HSE06 run on barium telluride in #160 finished: computed band-gap energy = 2.39 eV
r2SCAN+D3(BJ)-ATM run on ZnSiS3 in #148 finished: computed band-gap energy = 2.25 eV
HISS run on CuAl2-type AgIn2, -1.5% equibiaxial strain in (110) finished: computed band-gap energy = 0.00 eV [lab value: unstrained AgIn2 (C16, I4/mcm): band gap 0 eV (a metal, no gap)]
r2SCAN+rVV10 run on Ge3SiO8 in Immm finished: computed band-gap energy = 3.29 eV
sX-LDA run on ordered Cd0.25Zn0.75Te in #25 finished: computed band-gap energy = 1.70 eV
r²SCAN run on LaScPt2Zn in #119, +3% biaxial strain parallel to (001), zero out-of-plane strain finished: computed band-gap energy = 0.00 eV
r²SCAN run on Tl2Ga2AlAs5 in #119 finished: computed band-gap energy = 0.00 eV
HSE06 run on Al6P3As2Sb in #25 finished: computed band-gap energy = 1.40 eV